Q: What does PET-OMat-S (machine-learned potential) give for HgZn3S4 (R3m)?
A: The formation energy is -0.62 eV/atom.

Task: estimate the PBEsol result for ordered Cs₀.₇₅Na₀.₂₅O₂ (C2/m).
Answer: formation energy -0.82 eV/atom

Task: estimate the PET-OMat-S (machine-learned potential) result for PuGa₃ (Pm3̄m).
Answer: formation energy -0.42 eV/atom

Task: estimate the PET-OMat-S (machine-learned potential) result for Mn₅CuGa₄ (P4/mmm).
Answer: formation energy -0.04 eV/atom

Task: estimate the HSE06 result for ZrS (P-62m) (remark: doubtful: it includes the strain energy of another functional's geometry).
Answer: formation energy -1.53 eV/atom

Task: estimate the SCAN result for MgZrS₂ (P6₃/mmc).
Answer: formation energy -1.71 eV/atom

Task: estimate the HSE06 result for C₄SO₇ (R3) (remark: doubtful: it includes the strain energy of another functional's geometry).
Answer: formation energy -0.32 eV/atom

Q: What does LAK give for CuAlS2 (R3m)?
A: The formation energy is -0.91 eV/atom.